DFT-PBE gives Ca3Au (Pnma, orthorhombic) a formation energy of -0.5 eV per atom. DFT-HSE06 predicts that CeThO4 (R-3m, rhombohedral) has a calculated band gap of 2.9 eV. DFT-PBE gives Sr2Pt2In (Immm, orthorhombic) a formation energy of -0.8 eV per atom. DFT-PBEsol gives YIr3B2 (P6/mmm, hexagonal) a net magnetic moment of 0.0 μB per atom. Our DFT code (PBEsol) predicts that Si: silicon with 3 Si removed, in charge state −2, structure d870f7 has an energy from the start of -1.09 eV. RPBE predicts that the (1 1 0) Mn3Ni4Sb3 surface (Imm2, orthorhombic) (remark: on the Ni side of (110), nearest to Mn and Ni) has a barrier to splitting gaseous CO in RPBE of 0.74 eV, a barrier to splitting adsorbed CO in RPBE of 2.18 eV, a transition-state energy for splitting CO in RPBE of 0.74 eV and an energy of CO's fragments side by side in RPBE of -0.03 eV. VASP (PBEsol with hybrid band edges) gives germanium–silicon containing 35% silicon and 10^20.37 gallium atoms/cm³, annealed at 650 °C following growth at 900 °C in a hydrogen ambient of 10^−1.5 bar a log10 of the holes per cm³ of 20.37 and an acceptor level of 0.0204 eV. r2SCAN ΔSCF with a full core hole predicts that the H3CO-Si-Si(NH)-OCH3 dimer configuration at ε = +1.5% has a N 1s shift of -1.16 eV and a Si 2p shift of the right atom of 1.13 eV. DFT-r2SCAN predicts that D023-ZrGa3 (I4/mmm) has a bulk modulus of 107 GPa. r2SCAN+rVV10 gives InPS4 (I-4) a net magnetic moment of 0.0 μB per atom. Our DFT code (PBE) predicts that Ag Σ5(210) with Y has a work of separation of 1.59 J/m², a segregation energy of the least bound solute of -0.647 eV and a boundary expansion of 0.958 Å. DFT-HSE06 predicts that CuAlSiSe4 (I-4, tetragonal) has a calculated least direct gap of 3.17 eV. DFT-PBE gives the (001) surface of CsSc5AlTe2 (P4/mmm) (another cut) a surface energy of 0.4 J/m². r2SCAN+rVV10 predicts that ThBrF3 (Pnma) has a density of 7.18 g/cm³, an energy above competing phases of -28 meV/atom and a cohesive energy of 5.96 eV/atom. DFT-r2SCAN gives Cu11Mg3Al19Te37 (P1, triclinic) a density of 4.87 g/cm³, an energy above competing phases of 9 meV/atom and a cohesive energy of 3.37 eV/atom. PBEsol (on a learned potential's structures, which DFT didn't relax again where its forces were small, with any size correction from that potential's own relaxations) gives Ca2H2S3 (P-3m1, trigonal) (ion: Ca, by: vacancy, directions: 1) a migration barrier for Ca by vacancies of 0.51 eV.